First-principles data

Crystal  Space group  Functional  Pt-site V_zz [×10²¹ V/m²]  EFG asymmetry (Pt)
Pd15PtSn4  P4/mmm  r²SCAN  -5.56  0.00